First-principles data

1. Zr3Fe4As4 [Pm]: r²SCAN elastic stiffness C11 186 GPa, elastic stiffness C12 97.5 GPa, elastic stiffness C13 69.7 GPa, elastic stiffness C22 185 GPa, elastic stiffness C23 82.0 GPa, elastic stiffness C33 199 GPa
2. K2C2O4·H2O [C2/c]: r²SCAN elastic stiffness C46 -6.2 GPa
3. C7H5CuN6S [P2_1/c]: r2SCAN+rVV10 elastic stiffness C46 -5.2 GPa
4. HoGa3 [Pm-3m]: r²SCAN elastic stiffness C11 131 GPa, elastic stiffness C12 48.4 GPa, elastic stiffness C44 41.0 GPa
5. Y2S3 [P21/m]: r²SCAN elastic stiffness C44 32.9 GPa, elastic stiffness C55 37.4 GPa, elastic stiffness C66 18.6 GPa, elastic stiffness C15 -0.4 GPa, elastic stiffness C25 -1.2 GPa, elastic stiffness C35 -7.3 GPa
6. SrMg11Pt [C2/m]: r²SCAN elastic stiffness C11 72.8 GPa, elastic stiffness C12 26.5 GPa, elastic stiffness C13 26.7 GPa, elastic stiffness C22 68.4 GPa, elastic stiffness C23 37.6 GPa, elastic stiffness C33 63.0 GPa
7. Na3CaB5O10 [P-1]: r²SCAN elastic stiffness C45 6.5 GPa, elastic stiffness C46 4.9 GPa, elastic stiffness C56 0.2 GPa
8. BaY2Pt9 [R-3m]: r²SCAN elastic stiffness C11 259 GPa, elastic stiffness C12 131 GPa, elastic stiffness C13 118 GPa, elastic stiffness C33 286 GPa, elastic stiffness C44 51.2 GPa, elastic stiffness C14 19.3 GPa